DFT results

optB88-vdW//rev-vdW-DF2 run on dissociation of adsorbed SiH₂Cl₂ into SiH₂Cl* and Cl* on the Ni/Si-terminated (111) surface of NiSi at a Cp precoverage of 1.9 nm⁻², 1.54 nm² cell (remark: not checked against measurements; an adsorbed state may be short-lived) finished: reaction energy with each species adsorbed separately = -1.50 eV